Simulation summary

At the r2SCAN level, cubic Ti₇TaN₈ (space group Fm3̄m, no. 225) shows a bulk modulus B0 of 303 GPa.
At the r2SCAN+U level, cubic Ra₂U₂O₇ (space group Fd3̄m, no. 227) shows a bulk modulus B0 of 119 GPa.
At the r2SCAN+rVV10 level, monoclinic Ni₂Rh₂Ir (space group C2/m, no. 12) shows a bulk modulus B0 of 266 GPa.
At the r2SCAN level, cubic LiLaMg₂ (space group Fm3̄m, no. 225) shows a bulk modulus B0 of 29 GPa.
At the r2SCAN+U level, LaMoO3 (space group Cmcm) shows a bulk modulus B0 of 173 GPa.
According to r2SCAN, tetragonal Ra₈Hg₄Sn₃Bi (space group P4/mmm, no. 123) has a bulk modulus B0 of 25 GPa.
According to r2SCAN, YZrPd6 (space group P4/mmm) has a bulk modulus B0 of 159 GPa.
According to r2SCAN, triclinic PbMo₄Re₂Se₂S₆ (space group P1̄, no. 2) has a bulk modulus B0 of 76 GPa.
According to r2SCAN, theta-Al2O3 (space group C2/m) has a bulk modulus B0 of 205 GPa. Experiment gives Al2O3 (corundum, R-3c) a bulk modulus of 253 GPa (isothermal, ruby, powder XRD).
At the r2SCAN+D4 level, tetragonal ZrNbBi₂ (space group P4mm, no. 99) shows a bulk modulus B0 of 43 GPa.
At the r2SCAN level, monoclinic ZnBe₃Te₄ (space group C2, no. 5) shows a bulk modulus B0 of 57 GPa.
At the r2SCAN level, rhombohedral ZnBe₄Se₅ (space group R3m, no. 160) shows a bulk modulus B0 of 76 GPa.
At the r2SCAN+rVV10 level, Pd5CuZnH3 (space group I4mm) shows a bulk modulus B0 of 173 GPa.
According to r2SCAN, trigonal Ba₂LaZnTe₂ (space group P3̄m1, no. 164) has a bulk modulus B0 of 31 GPa.
According to r2SCAN, monoclinic GdBiFe₂O₆ (space group P2₁/m, no. 11) has a bulk modulus B0 of 186 GPa.
At the PBEsol level, orthorhombic ZnAlBO₄ (space group Pnma, no. 62) shows a bulk modulus B0 of 186 GPa.